First-principles data

| formula | case | theory | remark | result |
|---|---|---|---|---|
| reaction Ni(tmeda)Cl2* → NiCl2* + tmeda* on Ni/Si-terminated NiSi(111) precovered with 2.6 Si per nm² | 1.54 nm² cell, tmeda: tetramethylethylenediamine | RPBE//rev-vdW-DF2 | the saddle has no imaginary mode on a rigid slab; the surface itself rearranges; DFT didn't follow the whole path; may be bound too weakly, as this method favours another spin; further bonds break past the saddle | ETS − E(gas-phase reactant) 0.46 eV |
| breakup of surface-bound Ru(CO)5 into adsorbed Ru(CO)4 and CO fragments on the (0001) face of ruthenium already carrying 7.5 NH per square nanometer | 1.59 nm² cell | RPBE//rev-vdW-DF2 | the layer has a lower arrangement that the search missed; any barrier to entering the layer is left out; the top lies below the separated reactants or products | ETS − E(gas-phase reactant) -1.67 eV |
| reaction Mo((CH3)3CN)2(N(CH3)2)2* → Mo((CH3)3CN)2(CH3NCH2)(N(CH3)2)* + H* on Mo(110) precovered with 14.3 Zn per nm² | 1.75 nm² cell | RPBE//rev-vdW-DF2 | - | ETS − E(gas-phase reactant) 2.88 eV |
| surface reaction SiH3Cl* → SiH2Cl* + H* on silicon-terminated TaSi2(10-12) precovered with 7.9 CH3/nm² | 1.53 nm² cell | rev-vdW-DF2 | this method missed its lab check on clean surfaces' barriers; the layer has a lower arrangement that the search missed; the surface itself rearranges; any barrier to entering the layer is left out | ETS − E(gas-phase reactant) -0.31 eV |
| reaction Ir(CH2CHCHCH2)(Cp)* → Ir(CH2CHCHCH2)* + (Cp)* on Ir(111) precovered with 5.6 NH per nm² | 1.61 nm² cell | optB88-vdW//rev-vdW-DF2 | the same calculation in rev-vdW-DF2 missed its lab check on clean surfaces' barriers; the layer has a lower arrangement that the search missed; counts from the reactant's rearranged layer; the top may be too high, as its layer is in a higher form than the reactant's; the search may have missed a lower arrangement of the layer; DFT didn't follow the whole path | ETS − E(gas-phase reactant) 1.22 eV |
| H transfer to the surface (Si2H6* → SiH3SiH2* + H*) on the Si-terminated (112) slab of tetragonal MoSi2 with a preadsorbed I layer of 5.6 atoms nm⁻² | 1.24 nm² cell | r2SCAN+rVV10//rev-vdW-DF2 | the same calculation in rev-vdW-DF2 missed its lab check on clean surfaces' barriers; the barrier may be far too high, as the path may not begin at the reactant's lowest pose; the surface itself rearranges; the layer rearranges into a higher form than its reference, and a lower one may exist; the search may have missed a lower arrangement of the layer | ETS − E(gas-phase reactant) 0.33 eV; ΔΔE_TS (covered − clean, each vs. gas phase) 0.28 eV |
| reaction Rh(acac)(cod)* → Rh(CH3C(O)CHC(CH2)O)(cod)* + H* on Rh(111) precovered with 23.5 B per nm² | 1.57 nm² cell, acac: acetylacetonate, cod: 1,5-cyclooctadiene | optB88-vdW//rev-vdW-DF2 | the same calculation in rev-vdW-DF2 missed its lab check on clean surfaces' barriers; the layer has a lower arrangement that the search missed; the surface itself rearranges; the search may have missed a lower arrangement of the layer | ETS − E(gas-phase reactant) -1.42 eV |
| the reaction Cu(P(CH3)3)(acac)* → Cu(CH3C(O)CHC(CH2)O)(P(CH3)3)* + H* on Al-terminated θ-CuAl2(001) precovered with 21.9 Cu per nm² | 1.83 nm² cell, acac: acetylacetonate | r2SCAN+rVV10//rev-vdW-DF2 | the same calculation in rev-vdW-DF2 missed its lab check on clean surfaces' barriers; the surface itself rearranges; counts from the reactant's rearranged layer; the top may be too high, as its layer is in a higher form than the reactant's; the layer is metastable | ETS − E(gas-phase reactant) -2.53 eV |